Simulation summary

| formula | theory | result |
|---|---|---|
| H/Ge<sub>2</sub>/CN slab strained by +3% and hole-doped to 14.5×10¹² cm⁻² | r²SCAN | Stark-effect gap shift ΔE<sub>g</sub> -34 meV; gate voltage -1.45 V |
| H\|Ge1Si1\|H at −1% strain with 15×10¹² electrons per cm² | VASP (PBE, rigid bands) | Stark-effect gap shift ΔE<sub>g</sub> 64 meV; gate voltage 2.42 V; capacitance-equivalent thickness t<sub>CET</sub> 1.65 nm |